Simulation summary

Task: estimate the AM05 result for NaAuZn2Sn (I4mm) (cell parameters taken from SrAuZn2Sn).
Answer: near-Fermi-level density of states (DOS, window half-width ≈ 0.2 eV) 0.387 states/eV per atom